At the r2SCAN+rVV10 level, AsH₃/GaN(0001) with NH₂ and NH₃ on the top-layer Ga atoms in a 3:1 ratio (molecularly adsorbed at 0.95 per nm²) (remark: the slab has an unscreened polarization field) shows a minimum nonbonded As(ads)···N(surf) distance of 3.29 Å and a largest adsorption-induced change in As-H bond length of 0.007 Å.